DFT results

We ran PBEsol on CuPdLaCa (F4̄3m, No. 216) and found that its density of states within about 0.2 eV of the Fermi level is 0.646 states/eV per atom, its mean Fermi velocity is 4.967 10⁵ m/s, its shear modulus (Hill average) is 24.77 GPa, its Young's modulus (Hill average) is 65.75 GPa, its elastic constant C11 is 95.54 GPa and its elastic constant C12 is 47.53 GPa.
When SnGe₈C (R3m, No. 160) is calculated with HISS, the density of states within about 0.2 eV of the Fermi level is 0.050 states/eV per atom.
When Nb (Pm-3n) is calculated with HSE06, the density of states within about 0.2 eV of the Fermi level is 0.924 states/eV per atom.
When MgZr3N (Pmmm) (-3.6% biaxial strain in the (100) plane) is calculated with PBEsol, the density of states within about 0.2 eV of the Fermi level is 0.528 states/eV per atom, the energy relative to the unstrained cell is 40.18 meV/atom and the mean in-plane stress, positive in tension is -10.27 GPa.
We ran HSE06 on TiVW (P4/nmm) and found that its density of states within about 0.2 eV of the Fermi level is 1.017 states/eV per atom.
When BaHfSb2 (R-3m) is calculated with revTPSS, the density of states within about 0.2 eV of the Fermi level is 0.233 states/eV per atom and the mean Fermi velocity is 6.163 10⁵ m/s.
We ran BEEF-vdW on Cu₂MgBaP₂ (P3̄m1, No. 164) and found that its density of states within about 0.2 eV of the Fermi level is 0.075 states/eV per atom.
When PdRh₂Ru (P4/mmm, No. 123) is calculated with r²SCAN, the density of states within about 0.2 eV of the Fermi level is 1.097 states/eV per atom, the mean Fermi velocity is 4.623 10⁵ m/s, the Drude plasma energy (mean over directions) is 7.472 eV, the Drude plasma energy (in the basal plane) is 7.944 eV, the Drude plasma energy (along c) is 6.424 eV and the resistivity times mean free path, ρλ (mean over directions) is 4.955 10⁻¹⁶ Ω m².
When Nb₃Ta₂Ti (P4/mmm, No. 123) (+3% uniaxial strain along [110], other dimensions held) is calculated with WC, the density of states within about 0.2 eV of the Fermi level is 1.738 states/eV per atom.
When Ti2HfSn (Cmcm) is calculated with HSE03, the density of states within about 0.2 eV of the Fermi level is 0.426 states/eV per atom.
We ran r²SCAN+SOC on La3ZnN3 (P4/mmm) and found that its density of states within about 0.2 eV of the Fermi level is 0.380 states/eV per atom.
When Ru₂HfSb (P4/mmm, No. 123) is calculated with MS2, the density of states within about 0.2 eV of the Fermi level is 0.364 states/eV per atom and the mean Fermi velocity is 4.459 10⁵ m/s.
We ran optB88-vdW on Ga₂ZnZr (P4/mmm, No. 123) and found that its density of states within about 0.2 eV of the Fermi level is 0.272 states/eV per atom and its mean Fermi velocity is 8.222 10⁵ m/s.
We ran optB88-vdW on Nb2PtAu (P4/mmm) (remark: doubtful) and found that its density of states within about 0.2 eV of the Fermi level is 0.718 states/eV per atom and its mean Fermi velocity is 4.529 10⁵ m/s.
When InZn₂Nb₃ (P4/mmm, No. 123) (on the lattice of Hf3Zn2In) is calculated with r²SCAN, the density of states within about 0.2 eV of the Fermi level is 0.514 states/eV per atom.
We ran PBEsol on Rh₃AsP (I2₁2₁2₁, No. 24) (+1.6% biaxial strain in the (100) plane) and found that its density of states within about 0.2 eV of the Fermi level is 0.505 states/eV per atom, its energy relative to the unstrained cell is 7.480 meV/atom and its mean in-plane stress, positive in tension is 5.145 GPa.
When IrPt₂Ge (Fmmm, No. 69) is calculated with SG4, the density of states within about 0.2 eV of the Fermi level is 0.670 states/eV per atom.
We ran LDA (VWN) on AlZr₂ (I4/mcm, No. 140) (on the lattice of Zr2Si) and found that its density of states within about 0.2 eV of the Fermi level is 1.044 states/eV per atom.
When AlNiLa (P6̄2m, No. 189) is calculated with vdW-DF-cx, the density of states within about 0.2 eV of the Fermi level is 0.745 states/eV per atom.
We ran LDA (VWN) on Ca3Al (P-6m2) and found that its density of states within about 0.2 eV of the Fermi level is 1.253 states/eV per atom and its mean Fermi velocity is 2.565 10⁵ m/s.
When BiPd₃ (Pmmn, No. 59) (on the lattice of Pd3Sn) is calculated with HSE06, the density of states within about 0.2 eV of the Fermi level is 0.412 states/eV per atom.
When Cu₅ZrSb (P4/mmm, No. 123) is calculated with AM05, the density of states within about 0.2 eV of the Fermi level is 0.609 states/eV per atom.
When Al₆CuIr (P4/mmm, No. 123) is calculated with OFR2, the density of states within about 0.2 eV of the Fermi level is 0.367 states/eV per atom.
When LaCuN (P4/nmm) is calculated with AM05, the density of states within about 0.2 eV of the Fermi level is 0.352 states/eV per atom.
When SnPdAg (Amm2, No. 38) (on the lattice of AgInSn) is calculated with LDA, the density of states within about 0.2 eV of the Fermi level is 0.413 states/eV per atom and the mean Fermi velocity is 7.161 10⁵ m/s.
When TaZrC (R3m, No. 160) is calculated with mBEEF, the density of states within about 0.2 eV of the Fermi level is 0.614 states/eV per atom, the mean Fermi velocity is 4.180 10⁵ m/s, the Drude plasma energy (mean over directions) is 4.649 eV, the Drude plasma energy (in the basal plane) is 4.333 eV, the Drude plasma energy (along c) is 5.223 eV and the resistivity times mean free path, ρλ (mean over directions) is 10.84 10⁻¹⁶ Ω m².
We ran rSCAN on ZrHfB₄ (Pmmm, No. 47) and found that its density of states within about 0.2 eV of the Fermi level is 0.090 states/eV per atom.
When Ir₂LiGe₂ (I4/mmm, No. 139) is calculated with r²SCAN, the density of states within about 0.2 eV of the Fermi level is 0.396 states/eV per atom, the shear modulus (Hill average) is 31.68 GPa, the Young's modulus (Hill average) is 87.82 GPa, the elastic constant C11 is 205.6 GPa, the elastic constant C12 is 100.6 GPa and the elastic constant C13 is 87.98 GPa.
We ran HSE06 on MgScPtAu (F-43m) and found that its density of states within about 0.2 eV of the Fermi level is 0.409 states/eV per atom and its mean Fermi velocity is 9.319 10⁵ m/s.
When Nb₂Zr₂CO₃ (Cmmm, No. 65) (on the lattice of Zr2Nb2CN3) is calculated with optB88-vdW, the density of states within about 0.2 eV of the Fermi level is 0.470 states/eV per atom.
When Zr₄N₂TeSe (P6̄m2, No. 187) is calculated with WC, the density of states within about 0.2 eV of the Fermi level is 0.402 states/eV per atom.
When GaHf₃ (Pm3̄n, No. 223) is calculated with MS2, the density of states within about 0.2 eV of the Fermi level is 0.859 states/eV per atom.